Calculated properties

LDA on PBEsol geometries run on TaSi2 [P6222], randomly placed interstitial O atoms, 12.2 per 100 lattice sites (remark: the interstitials may not be on their most stable site) finished: density of states at the Fermi level = 0.31 states/(eV atom)
HSE06 ΔSCF on r2SCAN geometries run on amorphous Ga2O3, O atom (of a hydroxyl; neighbours Ga at 1.85 Å (which has 4 O), Ga at 1.94 Å (5 O); H at 0.969 Å; 0.97 Å from the defect) at interstitial H (charge -1; as a hydroxyl; nearest metals Ga at 2.4 Å, Ga at 2.4 Å, Ga at 2.8 Å, Ga at 3.0 Å and Ga at 3.3 Å) (remark: a learned potential made the glass; metals trap two of the electrons, and in HSE06 such forms are almost never as stable as charge +1; includes a lasting rearrangement of the glass; without the cell's charged background, about 0.2 eV higher per unit of positive charge) finished: core-level O 1s binding-energy shift (relative to its element's mean in the defect-free film) = 1.41 eV
rev-vdW-DF2 run on splitting of adsorbed CH3C(C)CH into adsorbed CH2C(C)CH and one hydrogen adatom on the nitrogen-terminated (10-11) plane of epsilon-phase TaN finished: C-H distance in the transition state (breaking bond) = 1.64 Å, magnitude of the transition state's imaginary frequency (rigid slab) = 929 cm-1, net Bader charge on the adsorbate in the transition state = -1.14 e, zero-point correction to the forward barrier = -0.12 eV
r²SCAN run on H2O/2OH defect from one additional water molecule in amorphous In-Ga-Zn-O (cation composition 2:3:1), at a site beside a void where it rests at charge 0 as a whole molecule, with O bonded to In at 2.26 Å (remark: a learned potential made the glass; not checked against measurements, and a related check on crystals missed; one site in one model) finished: energy as two hydroxyls less that as the whole molecule = 0.05 eV
r2SCAN-D4//ωB97X-D3(BJ) run on gas-phase DI process e⁻ + AlH2(PH3) → 2e⁻ + AlH2⁺ + PH3 (remark: not checked against measurements) finished: thermochemical threshold energy at 0 K = 7.98 eV
scalar-relativistic MP2 run on an isolated pair of neutral H and Na atoms, lowest electronic state found, relative to the separate atoms (remark: not checked against measurements) finished: interaction energy (0.25 Å apart) = 182.1 eV, interaction energy (0.3 Å apart) = 120.2 eV, interaction energy (0.35 Å apart) = 82.57 eV, interaction energy (0.4 Å apart) = 58.87 eV, interaction energy (0.45 Å apart) = 43.49 eV, interaction energy (0.5 Å apart) = 33.22 eV
rev-vdW-DF2 run on transition state of carbon in-diffusion at the (100) surface of iridium, 1.7 carbon atoms nm⁻², on the path linking the energetically preferred surface and subsurface (to 2.15 Å depth) positions (remark: the real surface reconstructs, unlike this one) finished: vibrational frequency of C in the fixed host (lower of two modes across the path) = 356 cm⁻¹, vibrational frequency of C in the fixed host (higher of two modes across the path) = 853 cm⁻¹
GGA-PBEsol run on (100)-oriented anatase TiO2/ZrO2 superlattice, 2 and 1 cation planes in turn, stress-free, space group C2/m, the ideal anatase cell's axes (remark: the same calculation in PBEsol on the r2SCAN+rVV10 structure missed its lab check) finished: optical permittivity along a = 6.14, optical permittivity along b = 5.97, optical permittivity along c = 5.64